DFT results

thermal ALD of TiSi2 on Si-terminated C54-TiSi2(111) from Ti(N(CH3)2)3Cp, then SiH2Cl2, doses: 10 Pa for 2 s then 100 Pa for 10 s, with 5 s purges / a mean-field microkinetic model on r²SCAN+rVV10//rev-vdW-DF2 (worse than guessing on published processes) (remark: this model missed its lab check; the model has no sink for the precursor's carbon, so any that stays limits growth; saturation is unsure, as dense layers rebuild the surface; no growth of TiSi2, with solid SiC favoured; that may be false, as this functional puts deposition too far uphill) / net Si growth per cycle (400 °C) 0.00 atoms/nm² / net Ti growth per cycle (400 °C) 0.00 atoms/nm²